crystal & symmetry & system & experiment & functional & remark & result \\
\hline
orthorhombic silver gallium selenide & - & - & AgGaSe2 (I-42d): formation enthalpy -239.4 kJ/mol (298 K, EMF) & DFT (r2SCAN) & - & ΔH_f -0.5 eV/atom \\
(110)-oriented Zr5VRu4 surface & #123 & 4.6 Å thick film & - & hybrid DFT (HSE06) & not the ground state; doubtful & electronic density of states near the Fermi level (within about 0.2 eV) 0.651 states/eV per atom \\
MgCu2V2O8 & #12 & F-for-O substitution (next to 2 Cu and 1 V), 1/16 substitution & - & HSE03 & not the ground state & total magnetic moment per cell 3 μ_B; highest spin moment of any atom 0.738 μ_B \\
ordered PdSe0.5S1.5 & #7 & - & - & HISS & - & computed minimum direct energy gap 2.008 eV \\